According to r²SCAN, SrBeB2C (space group Pnma, orthorhombic) has an enthalpy of formation of -0.25 eV per atom. According to r²SCAN, Li7Al12 (space group F-43m, cubic) has an enthalpy of formation of 0.05 eV per atom.